DFT results

| compound | space group | case | theory | remark | result |
|---|---|---|---|---|---|
| HCN adsorbed on the Si-terminated (112) surface of tetragonal WSi2 | - | - | detailed balance with unit sticking on rev-vdW-DF2 | this method missed its lab check on binding energies; the surface itself rearranges | log10 of the desorption rate constant in s⁻¹ (200 °C) 1.1; log10 of the desorption rate constant in s⁻¹ (300 °C) 3.9; log10 of the desorption rate constant in s⁻¹ (400 °C) 5.9 |
| CH3CH2CH on (010)-oriented ScSi with a mixed Sc/Si terminating layer (crystal axes chosen so that c < a < b) | - | - | r²SCAN+rVV10//rev-vdW-DF2 | the same calculation in rev-vdW-DF2 missed its lab check | formation energy (against CH4(g) and H2(g)) 2.62 eV |
| amorphous HfO2 with 6.7 OH/nm² | - | reaction O-H* + Ru(tmm)(CO)3 → O-Ru(CO)3(tmm·H)* (Ru(tmm)(CO)3 = tricarbonyl(trimethylenemethane)ruthenium) at a full inhibitor layer of 3-hexyne (bound by hexyne + H* → C6H11*; 2.5 per nm²), less one molecule per cell,, 1.19 nm² slab cell, gas phase at 10 Pa | transition-state theory on HSE06-D3(BJ)//r²SCAN+rVV10 | not checked against measurements; from a constrained structure, not a true saddle; one patch of a glass that a learned potential made; the true top may be higher; with estimated vibrations | Arrhenius activation energy of the reaction from the adsorbed state (250 °C) 1.45 eV; log10 of the rate constant of the reaction from the adsorbed state in s⁻¹ (250 °C) -2.1; log10 of the reverse rate constant in s⁻¹ (250 °C) 5.5; log10 of the forward rate per site in s⁻¹, ignoring the reverse reaction (250 °C) -7.8 |
| pristine Cu(111) | - | ordered monolayer of the thiol C12H10S (R-SH → RS* + ½ H2, R = biphenyl-4-yl), areal density 5.21 nm⁻², 2-molecule supercell | BEEF-vdW on rev-vdW-DF2 geometries | this kind of calculation missed its lab check; without the metal adatoms that real thiolates bind; such changes were mostly too negative | change in work function on coating -1.43 eV |
| SiO2(101) (α-cristobalite, single SiOH: 4.9 nm⁻²) | - | surface O atom (bonded to Si, and to Hf of the adsorbate; 0.4 Å below the adsorbate-free surface's top heavy atom) beside the adsorbed product of the step O-Hf(OiPr)3* + H2O → O-Hf(OH)(OiPr)2* + iPrOH (earlier: Hf(OiPr)4 monomer binds at O-H and loses OiPr as iPrOH), surface concentration Γ = 0.61 nm⁻² | r²SCAN ΔSCF on r²SCAN+rVV10 geometries | its lab check passed, but had no case like this; the product may have lower forms | core-level O 1s binding energy (from the vacuum level of the adsorbate-free surface, calibrated to one measured line) 536.97 eV; core-level O 1s binding-energy shift (relative to the substrate's own line) -1.01 eV; initial-state part of the O 1s shift (relative to the substrate's own line) -0.42 eV; final-state (screening) part of the O 1s shift (relative to the substrate's own line) -0.59 eV |
| the gas-phase insertion MoOCl4 + SiF2 → MoO(SiClF2)Cl3 | - | - | ωB97X-D3(BJ) | - | Hirshfeld charge on the Mo in the product 0.70 e; Hirshfeld charge on the Si in the product 0.34 e |
| one molybdenum atom on free-standing graphene with a double vacancy whose 4 edge atoms are replaced by oxygen | - | adsorbed state, 70-atom supercell of the sheet | r²SCAN+rVV10 | - | work function (on the atom's side) 3.96 eV |
| elementary step Mo(NH2)* → Mo(NH)* + H* on β-Mo2N(001) (Mo/N termination) | - | - | RPBE//rev-vdW-DF2 | this method puts whole depositions too far uphill; the program warned about an electronic state | reaction energy (each species adsorbed separately) 0.12 eV |
| Σ17 STGB with boundary plane (223) and tilt axis [1-10] in cubic rock-salt ZrN | - | - | PBEsol | not checked against measurements; the cut leaves faces that lie above the crystal's plain ones | work of separation 3.78 J/m² |
| gas-phase dissociation Al(OiPr)3 → Al(OiPr)2 + OiPr | - | - | B2GP-PLYP-D3(BJ)//ωB97X-D3(BJ) | not checked against measurements | bond dissociation energy at 0 K 5.04 eV |
| interstitial F in amorphous In-Ga-Zn oxide (In:Ga:Zn = 2:3:1) | - | charge -1, as a fluoride ion, with F bonded to In at 2.21 Å, In at 2.23 Å, In at 2.44 Å, In at 2.46 Å | r²SCAN | a learned potential made the glass | highest harmonic wavenumber of the defect's atoms, with the host held 367 cm-1; Bader charge of that F -0.81 e |
| HCl-covered GaN(10-10) (6.1 HCl/nm², initially bare) | - | surface unit cell of 0.99 nm² | r²SCAN+rVV10 | - | mean Bader charge (added H bonded to 1 N) 0.42 e; mean H-N bond length (added H bonded to 1 N) 1.026 Å |
| amorphous gallium zinc oxide with an atomic Ga:Zn ratio of 1:2 | - | Zn atom (bonded to 4 O; 3.54 Å from the defect) at an O vacancy (charge +2; the missing O was bonded to 2 Ga and 2 Zn; nearest metals Ga at 2.1 Å, Zn at 2.4 Å, Zn at 2.8 Å, Ga at 3.0 Å and Zn at 3.4 Å) | r²SCAN | such values missed their lab check; a learned potential made the glass; includes a lasting rearrangement of the glass | quadrupole coupling C_Q of ⁶⁷Zn 28.4 MHz; field-gradient asymmetry η 0.58 |
| Sr dopant on the Hf site at the 180° (100) domain wall in orthorhombic Pca2_1 HfO2 | - | with the tetragonal pattern reversed and the polar layers in register, charge -2, defect at (0, 0, 0) of the non-polar parent's cell, one defect per 51 Å² of wall, wall moving with oxygen crossing the cation plane | r²SCAN on r²SCAN+rVV10 geometries | not checked against measurements; uncorrected for its images' field, which can attract the wall | barrier for the wall to step through the defect (easier direction) 0.093 eV; barrier for the wall to step through the defect (harder direction) 0.353 eV; highest overall climb for the wall to pass the defect (easier direction) 0.477 eV; highest overall climb for the wall to pass the defect (harder direction) 0.534 eV |
| thallium | Fm-3m | r2SCAN-optimized geometry | r²SCAN+SOC + Boltzmann transport with a constant mean free path | the same calculation in r2SCAN missed its lab check; the lattice has imaginary phonons at 295 K in one or more functionals | ordinary weak-field Hall coefficient at 295 K (negative if electron-like) 1.58 ×10⁻¹⁰ m³/C |
| vapor-phase elimination of atomic O from RhOI2 to give RhI2 | - | - | r²SCAN-D4//ωB97X-D3(BJ) | not checked against measurements; a ground state's spin is unsure | bond dissociation energy at 0 K 4.16 eV |
| amorphous In-Ga-Zn oxide (In:Ga:Zn = 1:2:1) | - | O atom (bonded to 1 In, 2 Ga and 1 Zn; to 1 In and 3 Zn without the defect; 2.81 Å from the defect) at interstitial H (charge -1; as a hydroxyl; nearest metals Ga at 2.5 Å, Ga at 2.6 Å, Ga at 2.6 Å, In at 2.7 Å and Ga at 3.4 Å) | HSE06 on r²SCAN geometries | such values missed their lab check; a learned potential made the glass; metals trap two of the electrons, and in HSE06 such forms are almost never as stable as charge +1; includes a lasting rearrangement of the glass | quadrupole coupling C_Q of ¹⁷O -2.60 MHz |
| an O vacancy near the interface of amorphous Al2O3 on amorphous In3GaZn2O8 | - | 2.1 Å into the amorphous Al2O3 from interface 2, at a site bonded to 2 Al | r²SCAN | one site in one model; one charge is only metastable; not converged with the cell's size; a lower structure may be missing; the same calculation in HSE06 missed its lab check | transition level above valence band of amorphous In3GaZn2O8 (+2/+1) 2.86 eV; transition level above valence band of amorphous In3GaZn2O8 (+2/0) 2.26 eV |
| 12.5 cat.% Gd + 6.25 cat.% Si co-doped tetragonal HfO2 (P42/nmc) with compensating O vacancies on 3.12% of O sites | - | 0 GPa, Hf26Gd4Si2O62 quasirandom supercell, single configuration | LDA | the same calculation in r2SCAN+rVV10 missed its lab check; the tetragonal cell is distorted, and is tetragonal only on average | mean static permittivity (at fixed strain) 24.8; lowest principal static permittivity (at fixed strain) 21.2; middle principal static permittivity (at fixed strain) 26.3; highest principal static permittivity (at fixed strain) 26.8 |
| an extra La atom in amorphous sp²-bonded BN | - | charge +3, Fermi level at mid-gap, mean over cells' lowest sites | r²SCAN | not checked against measurements; the glass is a bond-switching model; the glass settled further in some cells | solution energy (against bulk La) -1.08 eV; solution energy (against a free La atom) -5.01 eV |
| gas-phase dissociative electron attachment e⁻ + ZrMe2 → ZrMe + CH3⁻ | - | - | ωB97M-V//ωB97X-D3(BJ) | not checked against measurements; a ground state's spin is unsure | thermochemical threshold energy at 0 K 2.87 eV |
| β-silicon nitride | P6_3/m | C on the Si site (CSi), lowest-energy configuration for each charge state | HSE06 | not checked against measurements | lowest principal value of the elastic dipole (positive if it expands the crystal) (charge 0) -19.2 eV; middle principal value of the elastic dipole (positive if it expands the crystal) (charge 0) -18.9 eV; highest principal value of the elastic dipole (positive if it expands the crystal) (charge 0) -16.8 eV |
| peracetic acid oxidation of the Ge-H bond of Ge(OH)3-H in water | - | explicit solvation by 3 extra waters, 1 molar etchant, oxidation in more than one elementary step | LC-ωPBE-D3(BJ)/SMD//B3LYP-D4 | this method missed its lab check; B3LYP-D4 and ωB97M-V disagree, so the saddle may be misplaced; ωB97M-V's barriers for Ge and SiGe are far above those from measured etch rates | Gibbs energy barrier at 25 °C (largest rise from the reactants or any minimum reached first) 155.6 kJ/mol; log10 of the Eyring rate per bond in s⁻¹ (25 °C, 1 mol/L of etchant) -14.5 |
| S substituting for Ni at the coincidence interface of NiAl(110) with Ru(0001) | - | one solute atom per 0.93 nm², matched at 8:15 surface cells, rotated by 30°, Ru strained by -0.2% and -2.2% | PBEsol | the same calculation in r2SCAN missed its lab check; an idealized interface, with no sites tried inside the Ru; the conductor would break within itself first | Rice-Wang change in the work of separation per solute atom (negative if embrittling) (solute on the Ru fracture surface) -1.95 eV |
| bixbyite indium oxide | Ia-3 | interstitial F atom (F(i)), charge 0, spin 1/2, about C1 symmetry, nucleus: In with 6 O at 2.16 to 2.26 Å and 1 F at 2.17 Å, 2.17 Å from the atom with the most spin | r²SCAN on HSE06 geometries | - | quadrupole coupling eQVzz/h of ¹¹⁵In -102 MHz; net spin on the atom (in its Voronoi cell) -0.004 electrons |
| surface reaction RuH2* + H* → RuH* + H2* on the Ru/Si-terminated (110) surface of CsCl-type RuSi | - | - | optB88-vdW//rev-vdW-DF2 | the same calculation in rev-vdW-DF2 missed its lab check; the path may rise further; only an estimate, as no saddle converged | activation barrier from the separately adsorbed reactants 0.62 eV |
| an isolated pair of neutral As and In atoms | - | lowest electronic state found, relative to the separate atoms | scalar-relativistic LDA | not checked against measurements | interaction energy (2.2 Å apart) -1.937 eV; interaction energy (2.4 Å apart) -2.397 eV |
| electron-induced loss of a singly charged chlorine cation from gas-phase C2F3Cl leaving neutral C2F3 and 2 free electrons | - | parent molecule: chlorotrifluoroethylene | B2GP-PLYP-D3(BJ)//ωB97X-D3(BJ) | this method's mean absolute error is over its lab check's limit | thermochemical threshold energy at 0 K 16.98 eV |
| a-InGaZnO (In:Ga:Zn = 3:1:1) | - | O atom (bonded to 3 Ga; 3.03 Å from the defect) at an O vacancy (charge 0; the missing O was bonded to 2 In and 2 Zn; nearest metals In at 1.7 Å, Zn at 2.1 Å, In at 2.2 Å, Zn at 2.6 Å and Ga at 3.2 Å) | r²SCAN | such values missed their lab check; a learned potential made the glass | quadrupole coupling C_Q of ¹⁷O 6.01 MHz; field-gradient asymmetry η 0.21 |
| gas-phase dissociation GeCl2(NMe2)2⁺ → GeCl2(NMe2)⁺ + NMe2 | - | - | ωB97M-V//ωB97X-D3(BJ) | not checked against measurements | dissociation energy at 0 K 2.33 eV |
| gas-phase dissociative ionization e⁻ + Mg(EtCp) → Mg⁺ + EtCp + 2 e⁻ | - | - | r²SCAN-D4//ωB97X-D3(BJ) | not checked against measurements | thermochemical threshold energy at 0 K 9.38 eV |
| gas-phase reaction TaMe5 + HF → TaMe4F + CH4 | - | - | CCSD(T)//PBE0-D3(BJ) | not checked against measurements; the reactants first form a complex; the barrier from the reactants' complex may be much higher | activation enthalpy at 298 K (one step, from separated reactants) -6.3 kJ/mol |